DFT results

We ran r²SCAN on Sc₄SbTe₄ (C2/m) and found that its ΔH_f is -1.37 eV atom⁻¹.

We ran r²SCAN on Sc₂Al (P6₃/mmc) and found that its ΔH_f is -0.38 eV atom⁻¹.

We ran r²SCAN on Hf3MoN4 (Pm-3m) and found that its ΔH_f is -1.48 eV atom⁻¹.

In experiments on HgSe (F-43m), the formation enthalpy is -10.35 kcal/mol (298 K). When zinc-blende mercury selenide (F-43m) is calculated with r²SCAN, the ΔH_f is -0.25 eV atom⁻¹.

We ran r²SCAN on Mn5B6 (Cmmm) and found that its ΔH_f is -0.42 eV atom⁻¹.

When OsSbS (P2₁/c) is calculated with r2SCAN+rVV10, the ΔH_f is -0.35 eV atom⁻¹.

When PbSb2O6-type strontium metaantimonate is calculated with r2SCANh, the ΔH_f is -2.08 eV atom⁻¹.

As measured, MgS (Fm-3m) has a formation enthalpy of -346 kJ/mol (298.15 K). When magnesium sulfide (F-43m) is calculated with r²SCAN, the ΔH_f is -1.65 eV atom⁻¹.